Computed values

formula  system  method  remark  result
clean Si(001)-2×1, with its top layer of Ge  reaction Sn (second layer) + Ge (top layer) → Sn (top layer) + Ge (second layer) (direct exchange between the top two layers; the two bonded atoms swap places directly, with no adatom or vacancy to help), 2.36 nm² cell  HSE06-D3(BJ)//r2SCAN+rVV10  not checked against measurements; a bare dimer is flat rather than buckled in some state  E_rxn -0.23 eV; ΔEr to the product at the lowest-energy site found -0.36 eV
carbon-depositing step CH2C(C)C(C)CHCHC* → CH2C(C)CCHCHC* + C* on the (0001) face of ruthenium  -  r2SCAN+rVV10//rev-vdW-DF2  not checked against measurements  reaction energy relative to isolated adsorbed species, without coadsorbate interactions 0.18 eV
amorphous silicon nitride with excess silicon and 13 at.% incorporated H (SiN:H, simulated as Si52N56H16)  reaction Si-Si + H2O → Si-OH + H-Si of one molecule with one Si-Si bond, attack at Si bearing 2 N and 2 Si, leaving Si bearing 1 N and 3 Si at 109°, 112° and 126° to the reacting bond, one 2.6 Å bond chosen for low transition-state energy  r2SCAN+rVV10  this method missed its lab check on reaction energies; the glass is a bond-switching model  ΔE_rxn (vs. free molecule + empty glass, negative = favourable) -1.18 eV
the reaction AlClF* → AlF* + Cl* on Al-terminated γ-TiAl(110)  -  r2SCAN+rVV10//rev-vdW-DF2  this method puts whole depositions too far uphill; the slab's lower magnetic state isn't used  reaction energy relative to isolated adsorbed species, without coadsorbate interactions 0.48 eV